substitutional N on an O site near the amorphous HfO₂/amorphous SiO₂ interface, at a depth of 1.3 Å in amorphous HfO₂ from interface 1, 3-fold coordinated by Hf | r²SCAN (remark: one site in one model; a metastable level in HSE06; the same calculation in HSE06 missed its lab check) | (0/-1) charge transition level above the a-HfO₂ VBM 1.21 eV